According to PBEsol on r2SCAN+rVV10 geometries, a free-standing rutile (P42/mnm) GeO₂(110) slab with 4 cation layers (2×1 lateral supercell (A = 36 Å²), top and bottom surfaces each carrying 4 HF) (remark: not checked against measurements; some molecules are loosely bound and turn easily; sensitive to the arrangement of H) has an abs. face-to-face vacuum-level offset of 0.01 eV. At the r2SCAN on r2SCAN+rVV10 geometries level, a free-standing rutile (P42/mnm) SnO₂(110) slab with 4 cation layers (2×1 lateral supercell (A = 43 Å²), top and bottom surfaces each carrying 2 NH₃) (remark: not checked against measurements; sensitive to the arrangement of H) shows an abs. face-to-face vacuum-level offset of 0.00 eV. At the PBEsol on r2SCAN+rVV10 geometries level, a free-standing (010) film of 10 cation layers cut from θ (C2/m) Al2O3 (indexed on a 11.8 × 2.9 × 5.6 Å cell, with 3 H2O taken up on each face per 64 Å² cell) (remark: not checked against measurements; sensitive to the arrangement of H) shows an abs. face-to-face vacuum-level offset of 0.00 eV. According to LDA on r2SCAN+rVV10 geometries, a free-standing (100) film of 6 cation layers cut from α-PbO2-type (Pbcn) TiO2 (indexed on a 4.5 × 5.5 × 4.9 Å cell, with 3 H2O taken up on each face per 27 Å² cell) (remark: not checked against measurements; some molecules are loosely bound and turn easily; sensitive to the arrangement of H) has an abs. face-to-face vacuum-level offset of 0.02 eV. According to PBEsol on r2SCAN+rVV10 geometries, a self-supporting (010)-cut sheet of orthorhombic HfO₂ (polar space group Pmn2_1, No. 31) made up of 6 layers of cations (indexing cell 3.4 Å × 5.1 Å × 3.8 Å, H₂O uptake of 2 per 26 Å² per side) (remark: not checked against measurements; sensitive to the arrangement of H) has an abs. face-to-face vacuum-level offset of 0.01 eV.